DFT results

mBEEF predicts that KRbCl<sub>2</sub>F<sub>2</sub> in Cmcm (remark: doubtful) has a directionally averaged hole effective mass (harmonic mean) of 4.165 m_0.

r2SCAN+D3(BJ)-ATM predicts that RbGaBrCl<sub>2</sub> in P1 (remark: doubtful) has a directionally averaged hole effective mass (harmonic mean) of 2.322 m_0.

PBEsol predicts that NaLi<sub>2</sub>O<sub>3</sub> in R32 has a directionally averaged hole effective mass (harmonic mean) of 2.274 m_0 and a maximum zone-centre vibrational frequency of the computational cell of 794.9 cm-1.

mTASK gives KAgMgS2 in P2/c (remark: doubtful) a directionally averaged hole effective mass (harmonic mean) of 0.744 m_0.

PBEsol predicts that Zn<sub>3</sub>TeO<sub>2</sub> in Cmc2<sub>1</sub> has a directionally averaged hole effective mass (harmonic mean) of 0.694 m_0, a Hill-averaged shear modulus G<sub>H</sub> of 30.49 GPa, a modulus of elasticity (Hill average) of 83.04 GPa, a maximum zone-centre vibrational frequency of the computational cell of 470.2 cm-1, an excess enthalpy over a mechanical mixture of P63mc ZnO and P63mc ZnTe of 123.1 meV per atom and an isotropic Poisson ratio (VRH) of 0.362.

optPBE-vdW predicts that SiTeS in Ima2 has a directionally averaged hole effective mass (harmonic mean) of 1.073 m_0, a Hill-averaged shear modulus G<sub>H</sub> of 5.58 GPa, a modulus of elasticity (Hill average) of 14.42 GPa, a maximum zone-centre vibrational frequency of the computational cell of 525.5 cm-1 and an isotropic Poisson ratio (VRH) of 0.292.

r2SCAN gives RbLiI<sub>2</sub>O<sub>6</sub> in Pm a directionally averaged hole effective mass (harmonic mean) of 0.942 m_0.

HLE16 gives CaCu<sub>2</sub>SiTe<sub>4</sub> in I-42m a directionally averaged hole effective mass (harmonic mean) of 0.891 m_0.

r2SCAN predicts that LiIrS<sub>2</sub> in P6<sub>3</sub>/mmc has a directionally averaged hole effective mass (harmonic mean) of 1.172 m_0.

PBEsol predicts that Cd2HgZnTe4 in P-4m2 has a directionally averaged hole effective mass (harmonic mean) of 0.077 m_0, a Hill-averaged shear modulus G<sub>H</sub> of 15.81 GPa, a modulus of elasticity (Hill average) of 42.30 GPa, a C<sub>11</sub> of 68.63 GPa and a C<sub>12</sub> of 24.68 GPa.

r2SCAN+D3(BJ) predicts that Sc<sub>2</sub>AsPSe<sub>8</sub> in P1 (remark: doubtful) has a directionally averaged hole effective mass (harmonic mean) of 0.603 m_0.

PBEsol gives Sr<sub>2</sub>AlO<sub>3</sub>H in I4mm a directionally averaged hole effective mass (harmonic mean) of 1.228 m_0, a Hill-averaged shear modulus G<sub>H</sub> of 65.24 GPa, a modulus of elasticity (Hill average) of 161.9 GPa, a C<sub>11</sub> of 201.3 GPa and a C<sub>12</sub> of 81.78 GPa.

PBEsol predicts that Tl2ZrCl4Br2 in C2/m has a directionally averaged hole effective mass (harmonic mean) of 1.366 m_0, a Hill-averaged shear modulus G<sub>H</sub> of 2.89 GPa, a modulus of elasticity (Hill average) of 8.00 GPa, an isotropic Poisson ratio (VRH) of 0.383, a speed of sound (longitudinal, polycrystalline) of 1.738 km/s and a polycrystalline transverse sound velocity of 0.755 km/s.

HISS gives Hg<sub>3</sub>ZnSTe<sub>3</sub> in Amm2 a directionally averaged hole effective mass (harmonic mean) of 0.127 m_0.

PBEsol gives Ga5N2P2As in Imm2 (remark: doubtful) a directionally averaged hole effective mass (harmonic mean) of 0.170 m_0.

r2SCAN gives K2HfF4BrCl in Cm (remark: doubtful) a directionally averaged hole effective mass (harmonic mean) of 5.142 m_0.

PBEsol gives CaIn<sub>2</sub>PbCl<sub>6</sub> in R3 a directionally averaged hole effective mass (harmonic mean) of 2.690 m_0, a Hill-averaged shear modulus G<sub>H</sub> of 5.83 GPa, a modulus of elasticity (Hill average) of 16.01 GPa, a C<sub>11</sub> of 35.31 GPa and a C<sub>12</sub> of 25.13 GPa.

r2SCAN predicts that KRbCrH<sub>5</sub> in Pmmm (remark: not the ground state; doubtful) has a directionally averaged hole effective mass (harmonic mean) of 9.076 m_0.

r2SCAN gives Sr<sub>3</sub>Al<sub>2</sub>O<sub>6</sub> in I4/mmm a directionally averaged hole effective mass (harmonic mean) of 1.093 m_0.

r2SCAN+SOC predicts that Li<sub>3</sub>AgBr<sub>4</sub> in I-42m has a directionally averaged hole effective mass (harmonic mean) of 1.447 m_0.

PBEsol+D3 gives GaAl2As3 in P31m a directionally averaged hole effective mass (harmonic mean) of 0.214 m_0.

r2SCAN predicts that BaPbCl4 in P4/mmm has a directionally averaged hole effective mass (harmonic mean) of 1.504 m_0.

r2SCAN gives MgHg<sub>2</sub>Se<sub>2</sub>Te in Cm (remark: doubtful) a directionally averaged hole effective mass (harmonic mean) of 0.142 m_0.

N12 gives Ca2CN2Cl2 in C2/m a directionally averaged hole effective mass (harmonic mean) of 1.699 m_0, a Hill-averaged shear modulus G<sub>H</sub> of 24.33 GPa, a modulus of elasticity (Hill average) of 63.27 GPa, an isotropic Poisson ratio (VRH) of 0.300 and a speed of sound (longitudinal, polycrystalline) of 5.793 km/s.

r2SCAN+rVV10 predicts that Al2Ga2Sb3P in Cmm2 has a directionally averaged hole effective mass (harmonic mean) of 0.166 m_0 and an excess enthalpy over a mechanical mixture of P-43m Ga<sub>4</sub>Sb<sub>3</sub>P and P-43m Al<sub>4</sub>Sb<sub>3</sub>P of 3.918 meV per atom.

optB88-vdW predicts that SrAlGaS<sub>4</sub> in I222 (remark: doubtful) has a directionally averaged hole effective mass (harmonic mean) of 0.909 m_0.

PBEsol gives KTlIn2Cl4 in P2/m (remark: doubtful) a directionally averaged hole effective mass (harmonic mean) of 0.351 m_0.

PBEsol predicts that TiSiC<sub>2</sub> in P-4m2 has a directionally averaged hole effective mass (harmonic mean) of 1.182 m_0, a Hill-averaged shear modulus G<sub>H</sub> of 57.23 GPa, a modulus of elasticity (Hill average) of 156.0 GPa, a C<sub>11</sub> of 357.8 GPa and a C<sub>12</sub> of 67.41 GPa.

LDA gives Cs2GeCl4Br2 in I4/mmm (remark: doubtful) a directionally averaged hole effective mass (harmonic mean) of 1.104 m_0.

r2SCAN+SOC predicts that LiCuInAlTe<sub>2</sub>S<sub>2</sub> in P1 has a directionally averaged hole effective mass (harmonic mean) of 0.469 m_0 and an excess enthalpy over a mechanical mixture of I-4 LiCuInAlTe<sub>4</sub> and I-4 LiCuInAlS<sub>4</sub> of 29.17 meV per atom.

LDA gives InGaAlSb<sub>3</sub> in Cm a directionally averaged hole effective mass (harmonic mean) of 0.063 m_0.

optB88-vdW predicts that Au<sub>2</sub>CuPS<sub>4</sub> in I-4 (remark: doubtful: the gap is so narrow that the bands may be inverted) has a directionally averaged hole effective mass (harmonic mean) of 0.719 m_0.